With r²SCAN+rVV10, we obtain for the (100) surface plane of Zr₂Al₃ in Fdd2 an E_surf of 2.0 J/m^2.
With r²SCAN+rVV10, we obtain for Sc₅Te in P4/mmm a cell volume per atom of 24 Å³/atom.
With DFT-r2SCAN, we obtain for SrAg₁₁ in I4₁/amd a rigidity modulus of 20 GPa and a Young's modulus E of 57 GPa.
With DFT-r2SCAN, we obtain for Na3AlAs2 in Ibam a rigidity modulus of 15 GPa and a Young's modulus E of 38 GPa.
With DFT-r2SCAN, we obtain for the (101) surface plane of Ho₂NiIn in Cmcm (spin-restricted) an E_surf of 1.1 J/m^2.
With DFT-r2SCAN, we obtain for NbReSi in P6̄2m a cell volume per atom of 15 Å³/atom.
With DFT-r2SCAN, we obtain for marcasite-type MnSb2 in Pnnm a rigidity modulus of 31 GPa and a Young's modulus E of 79 GPa.
Calculations on BaBe₂N₂ in I4/mcm with HSE06 with spin-orbit coupling where it matters, at 300 K yield a HSE06 hole DOS mass of 9.56 m₀.